DFT results

FeH6MgPb in F-43m, pressurized to 12 GPa / PBE (remark: doubtful: the gap is so narrow that the bands may be inverted) / mh* (harmonic average over directions): 1.009 m_e
Ca2O6SnTi in Fm-3m / vdW-DF-C09 (remark: doubtful) / electron effective mass m*: 1.91 m_e
Al2O8TaV in Cm / PET-OMat-S (machine-learned potential) / G_VRH: 75.33 GPa / aggregate Young's modulus Y (VRH): 196.5 GPa / isotropic Poisson ratio (VRH): 0.304 / longitudinal wave velocity of the polycrystalline aggregate: 7.363 km s⁻¹ / polycrystalline shear wave velocity: 3.908 km s⁻¹ / Debye temperature from elastic wave velocities: 574.2 K
Ge5Si3 in P3m1, +2.4% biaxial strain in the (0001) plane / r2SCAN / calculated VBM–CBM gap: 0.27 eV